DFT results

| crystal | space group | system | theory | result |
|---|---|---|---|---|
| trigonal As2CaSr2 | P-3m1, #164 | - | TASK | mean electron mass 0.44 m_e |
| trigonal AlCNSi | P3m1, #156 | -2.4% uniaxial strain along [11-20] | PBEsol | calculated smallest direct gap 3.984 eV |